Simulation summary

- ZnAl₂S₄(110) deposited on Ge(110): r²SCAN+rVV10 with HSE06 band edges VBO (ZnAl₂S₄ − Ge) -1.51 eV, CBO (ZnAl₂S₄ − Ge) 1.23 eV
- P63mc ZnO(10-10) on R-3c IrF3(01-12): r²SCAN+rVV10 with HSE06 band edges VBO (ZnO − IrF₃) -0.868 eV, CBO (ZnO − IrF₃) -1.58 eV